At the DFT-LDA level, Fe2Co3Ni3 (P-4m2) (-1% biaxial strain in the (001) plane) shows a lattice parameter a of 3.428 Å, a lattice parameter c of 6.888 Å, a crystal density of 9.534 g/cc, a mean nearest-neighbour distance of 2.423 Å, a shortest bond length from Co to its first coordination sphere of 2.422 Å and a d_max from Co to its first coordination shell of 2.437 Å.
At the PET-MAD-S 1.6+D3(BJ) (machine-learned potential) level, ilmenite-type LiTaO3 (remark: without LO-TO splitting) shows a highest-frequency Γ mode without LO–TO splitting of 777 cm^-1.